Computed values

The (111) facet of antifluorite K2IrBr6 (5.9 Å thin film) was studied in r²SCAN, where its mean distance to the nearest neighbour equals 2.684 Å, its distance between the film's outermost nuclei equals 2.886 Å and its shortest distance between two atoms equals 2.484 Å.
A (001) film of CaPdIn2 (approximately 8 Å thick, with Cd on the outermost In sites) was studied in PBEsol, where its mean distance to the nearest neighbour equals 2.793 Å, its height between the outermost atoms equals 6.846 Å and its distance from a replaced site to the nearest atom of the rest of the film equals 2.755 Å.
Within HSE06, the (100) facet of Cd3Zn2S5 (Imm2) (7.9 Å thin film) is found to have a mean distance to the nearest neighbour of 2.361 Å, a distance between the film's outermost nuclei of 6.353 Å and a shortest distance between two atoms of 2.269 Å.
Within r²SCAN, the (010) facet of Y2CrMoCSi2 (Cm) (7.4 Å thin film) is found to have a mean distance to the nearest neighbour of 2.210 Å, a distance between the film's outermost nuclei of 5.905 Å and a shortest distance between two atoms of 1.827 Å.
The (0001) surface of NbRu3 (P63/mmc) (4.3 Å film) was studied in r²SCAN, where its mean distance to the nearest neighbour equals 2.542 Å, its distance between the film's outermost nuclei equals 2.041 Å and its shortest distance between two atoms equals 2.542 Å.
The (100) facet of NbRh2Zn (I4/mmm) (6.1 Å thin film) was studied in r²SCAN, where its mean distance to the nearest neighbour equals 2.634 Å, its distance between the film's outermost nuclei equals 4.298 Å and its shortest distance between two atoms equals 2.581 Å.
The (10-11) surface of IrCo (R-3m) (6.8 Å film) was studied in PBEsol, where its mean distance to the nearest neighbour equals 2.461 Å, its distance between the film's outermost nuclei equals 5.974 Å and its shortest distance between two atoms equals 2.390 Å.
The (111) facet of L12 VCo3 (10.0 Å thin film) was studied in PBEsol (remark: doubtful), where its mean distance to the nearest neighbour equals 2.405 Å, its distance between the film's outermost nuclei equals 7.991 Å and its shortest distance between two atoms equals 2.376 Å.
Within HSE06, the (010) facet of YScTe3 (P2_1/m) (4.2 Å thin film) is found to have a mean distance to the nearest neighbour of 2.826 Å, a distance between the film's outermost nuclei of 3.342 Å and a shortest distance between two atoms of 2.804 Å.
CsGaH2 (P21/m) was studied in r²SCAN (remark: doubtful), where its mean distance to the nearest neighbour equals 1.976 Å and its mean distance from Ga to its 2 nearest neighbours equals 1.647 Å.
The (110) facet of AgCu4 (I4/mmm) (5.6 Å thin film) was studied in r²SCAN, where its mean distance to the nearest neighbour equals 2.478 Å, its distance between the film's outermost nuclei equals 4.123 Å and its shortest distance between two atoms equals 2.408 Å.
The (11-20) facet of GdTlSe2 (R-3m) (6.2 Å thin film) was studied in PBEsol, where its mean distance to the nearest neighbour equals 2.869 Å, its distance between the film's outermost nuclei equals 4.220 Å and its shortest distance between two atoms equals 2.725 Å.
The (010) facet of Ga6PAs5 (Cm) (17.9 Å thin film) was studied in r²SCAN, where its mean distance to the nearest neighbour equals 2.407 Å, its distance between the film's outermost nuclei equals 16.41 Å and its shortest distance between two atoms equals 2.341 Å.
The (010) facet of SnGeBi2Se5 (Cm) (11.6 Å thin film) was studied in HSE06, where its mean distance to the nearest neighbour equals 2.640 Å, its distance between the film's outermost nuclei equals 9.236 Å and its shortest distance between two atoms equals 2.519 Å.
The (010) facet of ScIn2GaN4 (C2/m) (6.4 Å thin film) was studied in r²SCAN, where its mean distance to the nearest neighbour equals 2.026 Å, its distance between the film's outermost nuclei equals 5.503 Å and its shortest distance between two atoms equals 1.878 Å.
Within r²SCAN, the (11-20) facet of KPtF6 (R-3m) (7.6 Å thin film) is found to have a mean distance to the nearest neighbour of 2.004 Å, a distance between the film's outermost nuclei of 6.493 Å and a shortest distance between two atoms of 1.886 Å.
The (100) facet of CsCuF3 (P4/mbm) (12.9 Å thin film) was studied in r²SCAN, where its mean distance to the nearest neighbour equals 2.093 Å, its distance between the film's outermost nuclei equals 11.80 Å and its shortest distance between two atoms equals 1.815 Å.
The (001) surface of Hf2TiNi2 (Immm) (4.2 Å film) was studied in r²SCAN, where its mean distance to the nearest neighbour equals 2.428 Å, its distance between the film's outermost nuclei equals 2.991 Å and its shortest distance between two atoms equals 2.350 Å.
Within r²SCAN, the (10-10) facet of BaPt3 (R-3m) (3.9 Å thin film) is found to have a mean distance to the nearest neighbour of 2.681 Å, a distance between the film's outermost nuclei of 3.353 Å and a shortest distance between two atoms of 2.545 Å.
Within r2SCAN+rVV10, a sheet of GeTe (R-3m) (2-layer stack) is found to have a mean distance to the nearest neighbour of 2.746 Å, a height between the outermost atoms of 12.96 Å and a mean spacing of the layers of 8.170 Å.
A (11-20) film of BaLa3 (approximately 11 Å thick, with Eu on the outermost Ba sites) was studied in PBEsol, where its mean distance to the nearest neighbour equals 3.533 Å, its height between the outermost atoms equals 10.22 Å and its distance from a replaced site to the nearest atom of the rest of the film equals 3.811 Å.
Within r²SCAN, the (110) facet of ScPtAgZn (F-43m) (4.5 Å thin film) is found to have a mean distance to the nearest neighbour of 2.632 Å, a distance between the film's outermost nuclei of 2.860 Å and a shortest distance between two atoms of 2.583 Å.
Within r²SCAN, the (0001) facet of Ta3W (R-3m) (4.7 Å thin film) is found to have a mean distance to the nearest neighbour of 2.565 Å, a distance between the film's outermost nuclei of 3.357 Å and a shortest distance between two atoms of 2.378 Å.
Within r²SCAN, the (010) facet of TiTaMo3 (Fmm2) (6.8 Å thin film) is found to have a mean distance to the nearest neighbour of 2.697 Å, a distance between the film's outermost nuclei of 4.681 Å and a shortest distance between two atoms of 2.674 Å.
The (10-10) surface of GaAl5 (P-3m1) (9.9 Å film) was studied in r²SCAN, where its mean distance to the nearest neighbour equals 2.782 Å, its distance between the film's outermost nuclei equals 8.918 Å and its shortest distance between two atoms equals 2.761 Å.
The (100) facet of AuGa (Pnma) (6.1 Å thin film) was studied in r²SCAN, where its mean distance to the nearest neighbour equals 2.600 Å, its distance between the film's outermost nuclei equals 4.962 Å and its shortest distance between two atoms equals 2.597 Å.
Within r²SCAN, the (11-20) facet of Sc2N (P6_3mc) (9.6 Å thin film) is found to have a mean distance to the nearest neighbour of 2.125 Å, a distance between the film's outermost nuclei of 8.176 Å and a shortest distance between two atoms of 2.015 Å.
The (101) facet of MnRh5In4 (P4/mmm) (9.3 Å thin film) was studied in r²SCAN, where its mean distance to the nearest neighbour equals 2.654 Å, its distance between the film's outermost nuclei equals 8.665 Å and its shortest distance between two atoms equals 2.510 Å.
The (11-20) facet of AuCuF6 (R-3) (10.6 Å thin film) was studied in r²SCAN, where its mean distance to the nearest neighbour equals 1.868 Å, its distance between the film's outermost nuclei equals 10.10 Å and its shortest distance between two atoms equals 1.734 Å.
The (001) surface of YPt2Ge (Pnma) (8.3 Å film) was studied in r²SCAN, where its mean distance to the nearest neighbour equals 2.593 Å, its distance between the film's outermost nuclei equals 7.136 Å and its shortest distance between two atoms equals 2.453 Å.
The (010) facet of BiIn2GaS6 (P2_1/m) (3.8 Å thin film) was studied in r²SCAN, where its mean distance to the nearest neighbour equals 2.383 Å, its distance between the film's outermost nuclei equals 2.917 Å and its shortest distance between two atoms equals 2.204 Å.
Within r²SCAN, the (100) surface of LaCu2GaSn (P4/nmm) (6.6 Å film) is found to have a mean distance to the nearest neighbour of 2.646 Å, a distance between the film's outermost nuclei of 4.680 Å and a shortest distance between two atoms of 2.430 Å.